1. Fe3Rh3AsP2 [Pm]: DFT-PBE electronic density of states near the Fermi level (within about 0.2 eV) 0.689 states/eV per atom, near-E_F spin polarization -76.37 %, maximum local spin moment 2.413 Bohr magnetons
2. PtCoNi2Si2 [P3m1, no. 156], constrained to the PtPdNi2Si2 lattice: DFT-PBE electronic density of states near the Fermi level (within about 0.2 eV) 0.558 states/eV per atom
3. PtSn4 [Ccce, no. 68], under biaxial strain of -2% in the (001) plane: DFT-PBEsol electronic density of states near the Fermi level (within about 0.2 eV) 0.282 states/eV per atom, strain energy E_s 8.904 meV per atom, mean biaxial stress (tension positive) -3.343 GPa
4. ordered Zr0.5Ti0.5WSi2 [Pmm2, no. 25], pressurized to 8 GPa: DFT-r2SCAN electronic density of states near the Fermi level (within about 0.2 eV) 0.353 states/eV per atom
5. HfMoN2 [P-3m1]: WC electronic density of states near the Fermi level (within about 0.2 eV) 0.264 states/eV per atom, average Fermi velocity 3.895 10⁵ m/s
6. Ag3Pd3Sn2 [Pm, no. 6], constrained to the Ag3Cu3Sn2 lattice: revPBE electronic density of states near the Fermi level (within about 0.2 eV) 0.328 states/eV per atom
7. Ti4CN3 [Pm-3m], at 7.5 GPa: DFT-r2SCAN electronic density of states near the Fermi level (within about 0.2 eV) 0.355 states/eV per atom, G_VRH 228.7 GPa, polycrystalline Young's modulus (Hill) 554.2 GPa, elastic tensor component C11 689.7 GPa, elastic tensor component C12 135.7 GPa, elastic tensor component C44 201.1 GPa
8. CoCuAl2 [P4/mmm, no. 123], pressurized to 2.5 GPa: DFT-PBE electronic density of states near the Fermi level (within about 0.2 eV) 0.373 states/eV per atom, average Fermi velocity 5.669 10⁵ m/s, near-E_F spin polarization 2.28 %, maximum local spin moment 0.498 Bohr magnetons
9. HfTaN2 [P-6m2, no. 187]: DFT-PBE electronic density of states near the Fermi level (within about 0.2 eV) 0.332 states/eV per atom, average Fermi velocity 4.815 10⁵ m/s
10. cubic antiperovskite Cu3PdN: DFT-PBEsol electronic density of states near the Fermi level (within about 0.2 eV) 0.098 states/eV per atom
11. HgCuAs [P4/nmm, no. 129]: DFT-r2SCAN electronic density of states near the Fermi level (within about 0.2 eV) 0.323 states/eV per atom
12. FeCoB2 [P21/m], -3% biaxial strain in the (100) plane, other dimensions held: DFT-PBEsol electronic density of states near the Fermi level (within about 0.2 eV) 0.637 states/eV per atom, near-E_F spin polarization -64.71 %, maximum local spin moment 0.901 Bohr magnetons, strain energy E_s 33.66 meV per atom, mean biaxial stress (tension positive) -25.30 GPa
13. WTi2V2C5 [R3m, no. 160], under biaxial strain of +0.8% in the (0001) plane: DFT-PBEsol electronic density of states near the Fermi level (within about 0.2 eV) 0.344 states/eV per atom
14. In2TeP [Imma, no. 74], pressurized to 8 GPa: r²SCAN+D3(BJ) electronic density of states near the Fermi level (within about 0.2 eV) 0.165 states/eV per atom
15. SnNbMoSe6 [P3m1], at 4 GPa: SCAN electronic density of states near the Fermi level (within about 0.2 eV) 0.369 states/eV per atom
16. W2Mo [P-3m1, no. 164], under biaxial strain of -1.5% in the (0001) plane: DFT-PBEsol electronic density of states near the Fermi level (within about 0.2 eV) 0.491 states/eV per atom, average Fermi velocity 8.113 10⁵ m/s, mean biaxial stress (tension positive) -8.007 GPa